DFT results

When N2BrCl [Imma] is calculated with r2SCAN+D4, the calculated density is 2.04 g/cm3 and the E_hull (compound itself excluded from the hull) is 24 meV per atom.
We ran r²SCAN on CdZn [Pnma, No. 62] and found that its mean atomic volume is 18.6 Å³/atom.